When dissociative ionization of gaseous Li(OH) to Li + OH⁺ + 2 e⁻ by electron impact is calculated with B2GP-PLYP-D3(BJ)//ωB97X-D3(BJ) (remark: not checked against measurements), the thermodynamic threshold (T = 0 K) is 17.25 eV.

When the electron-attachment-induced cleavage of vapor-phase ZrFCl2 into neutral ZrCl2 and the atomic fluorine anion is calculated with r²SCAN-D4//ωB97X-D3(BJ) (remark: not checked against measurements), the thermodynamic threshold (T = 0 K) is 3.54 eV.

We ran CCSD(T)//ωB97X-D3(BJ) on the gas-phase DEA reaction AlOBr + e⁻ → AlBr⁻ + O (remark: not checked against measurements) and found that its thermodynamic threshold (T = 0 K) is 4.10 eV.

When the gas-phase dissociative ionization e⁻ + pyrimidine → C4H3N2⁺ (SMILES [c]1cncnc1) + H + 2 e⁻ is calculated with PBE0-D3(BJ)//ωB97X-D3(BJ), the thermodynamic threshold (T = 0 K) is 13.69 eV.

When the electron-induced dipolar dissociation of gaseous NiOCl into O⁻ and NiCl⁺ is calculated with PBE0-D3(BJ)//ωB97X-D3(BJ) (remark: not checked against measurements), the thermodynamic threshold (T = 0 K) is 11.19 eV.

When the gas-phase dissociative ionization e⁻ + Mo(C2H4)(CO)5 → Mo(C2H4)(CO)4 + CO⁺ + 2 e⁻ is calculated with B2GP-PLYP-D3(BJ)//ωB97X-D3(BJ) (remark: not checked against measurements), the thermodynamic threshold (T = 0 K) is 15.55 eV.

We ran B2GP-PLYP-D3(BJ)//ωB97X-D3(BJ) on the electron-induced cleavage of a free C3F6 molecule into neutral C2F3, the CF3⁺ fragment ion and 2 outgoing electrons (parent molecule: hexafluoropropene) (remark: this method's mean absolute error is over its lab check's limit) and found that its thermodynamic threshold (T = 0 K) is 13.70 eV.

We ran r²SCAN-D4//ωB97X-D3(BJ) on the gas-phase dissociative ionization e⁻ + ZnMe2(py) → ZnMe(py)⁺ + CH3 + 2 e⁻ (py: pyridine) (remark: not checked against measurements) and found that its thermodynamic threshold (T = 0 K) is 7.57 eV.

When the gas-phase dissociative ionization e⁻ + Ni(CNMe) → Ni⁺ + CNMe + 2 e⁻ (CNMe: methyl isocyanide) is calculated with ωB97M-V//ωB97X-D3(BJ) (remark: not checked against measurements; unsure, as CCSD(T) disagrees), the thermodynamic threshold (T = 0 K) is 8.73 eV.

We ran B2GP-PLYP-D3(BJ)//ωB97X-D3(BJ) on the gas-phase dissociative ionization e⁻ + ScCl3(SMe2) → ScCl3 + Me2S⁺ + 2 e⁻ (remark: not checked against measurements) and found that its thermodynamic threshold (T = 0 K) is 9.99 eV.

We ran ωB97M-V//ωB97X-D3(BJ) on the gas-phase ion-pair formation e⁻ + InMe3(SMe2) → InMe3⁻ + Me2S⁺ + e⁻ (remark: not checked against measurements) and found that its thermodynamic threshold (T = 0 K) is 8.91 eV.

When the RhH(PF3)3⁺ + PF3 + 2e⁻ channel in electron ionization of gas-phase RhH(PF3)4 is calculated with B2GP-PLYP-D3(BJ)//ωB97X-D3(BJ) (remark: not checked against measurements), the thermodynamic threshold (T = 0 K) is 10.17 eV.

We ran B2GP-PLYP-D3(BJ)//ωB97X-D3(BJ) on the gas-phase dissociative electron attachment e⁻ + Ga(CH2tBu)Cl2 → GaCl2⁻ + CH2tBu (remark: not checked against measurements) and found that its thermodynamic threshold (T = 0 K) is 0.13 eV.

When the gas-phase dissociative ionization e⁻ + Hf(OEt)3 → Hf(OEt)2 + OEt⁺ (rearranged) + 2 e⁻ is calculated with PBE0-D3(BJ)//ωB97X-D3(BJ) (remark: not checked against measurements), the thermodynamic threshold (T = 0 K) is 11.22 eV.

We ran r²SCAN-D4//ωB97X-D3(BJ) on the gas-phase dissociative ionization e⁻ + MoCl4(OMe) → MoCl3(OMe)⁺ + Cl + 2 e⁻ (remark: not checked against measurements) and found that its thermodynamic threshold (T = 0 K) is 10.44 eV.

When the Ir(CO)⁺ + I + 2e⁻ channel in electron ionization of gaseous IrI(CO) is calculated with CCSD(T)//ωB97X-D3(BJ) (remark: not checked against measurements; a ground state's spin is unsure), the thermodynamic threshold (T = 0 K) is 10.86 eV.